Computed values

With HSE06 hybrid DFT, we obtain for IrRh2Ni2Al5 in R3m a computed band gap of 0.0 eV. Calculations on a Ga atom occupying a Zn lattice site (site 5 of 5) in CdZn5Se4Te2 in Cm (1 in every 15 substituted) with PET-MAD-S 1.6 (machine-learned potential) yield a substitution energy of 0.7 eV. Calculations on SrAg2Te2 in I4/mmm with HSEsol yield a computed widest gap near the Fermi level of 1.170 eV and a computed gap between filled and empty levels of 1.170 eV. Calculations on the MgAg3Zn3(0001) surface in P63/m (d_slab = 9.0 Å) with r2SCAN meta-GGA yield a mean distance to the nearest neighbour of 2.739 Å, a distance between the film's outermost nuclei of 7.213 Å and a shortest distance between two atoms of 2.715 Å. With r2SCAN meta-GGA, we obtain for a neutral Zn antisite on the Ti site (site 2 of 2) in MnZnTi2O6 in R3 (40-atom supercell) a mean outward shift of the defect site's first shell of neighbours of 0.143 Å and a largest shift of a host atom of 0.277 Å. With rVV10, we obtain for As substituting for Se (site 1 of 5) in Hf4TaSe10 in P-3m1 (1 in 40) a density of states within about 0.4 eV of the Fermi level of 0.252 states/eV per atom. With r2SCAN meta-GGA, we obtain for SrGaSi in P-6m2 a lattice constant a of 4.179 Å and a lattice constant c of 4.735 Å. With r2SCAN meta-GGA, we obtain for an Au atom occupying a Ru lattice site in B2 TiRu in Pm-3m (1 in every 16 substituted) a density of states within about 0.4 eV of the Fermi level of 0.400 states/eV per atom.